Computed values

CaLiBi [P4/nmm, tetragonal] by DFT-PBEsol => Debye characteristic temperature from elastic data 237.1 K